Simulation summary

Q: What does harmonic transition-state theory on rev-vdW-DF2 give for the reaction Rh(C2H4)2(acac)* → Rh(C2H4)2* + acac* on Rh(111) precovered with 10.2 H per nm² (1.57 nm² cell, acac: acetylacetonate) (remark: this method missed its lab check on clean surfaces' barriers; any barrier to entering the layer is left out; may be too fast, as any rise to the separated fragments isn't counted)?
A: The log10 of the reaction probability per collision from the gas (300 °C, if the layer doesn't block it) is 0.0.